Calculated properties

formula, system, method, remark, Ru 3d5/2 core-level shift with respect to the substrate line [eV]
bare RuAl(110), "surface Ru atom (bonded to H, 6 Al and 4 Ru; level with the adsorbate-free surface's top heavy atom) beside intact adsorbed Ru(EtCp)2, coverage 1.00 per nm²", PBEsol ΔSCF on r2SCAN+rVV10 geometries, "its lab check passed, but had no case like this; partly dissociated, with a bond stretched by over 18%; at best metastable, as a reacted form is lower", -0.04